Sc3Se2S (#71), -1% uniaxial strain along [001]
functional: DFT-r2SCAN
a-axis length: 3.823 Å
cell parameter along the b axis: 5.345 Å
c-axis length: 11.42 Å
theoretical density: 4.624 g/cm^3
⟨d_NN⟩: 2.610 Å
shortest center-to-vertex distance in the Se coordination polyhedron: 2.688 Å

TaRh2 (#65), +0.8% biaxial strain in the (001) plane
functional: DFT-r2SCAN
a-axis length: 3.943 Å
cell parameter along the b axis: 12.09 Å
c-axis length: 3.777 Å
theoretical density: 14.27 g/cm^3
⟨d_NN⟩: 2.689 Å
shortest center-to-vertex distance in the Ta coordination polyhedron: 2.651 Å